DFT results

delafossite PdCoO2 [R-3m], (11-20) surface, 5.6 Å film / DFT-PBE / density of states N(E) averaged over approximately EF ± 0.2 eV 0.681 states/eV per atom
NbTaC2 [P4/mmm, #123], (110) surface, 8.9-Å-thick slab / optB86b-vdW / density of states N(E) averaged over approximately EF ± 0.2 eV 0.429 states/eV per atom
IrRu [P-3m1, #164] / DFT-r2SCAN / density of states N(E) averaged over approximately EF ± 0.2 eV 0.812 states/eV per atom
NbTaN2 [P-6m2, #187], (11-20) surface, 4.4-Å-thick slab / DFT (LDA) / density of states N(E) averaged over approximately EF ± 0.2 eV 0.900 states/eV per atom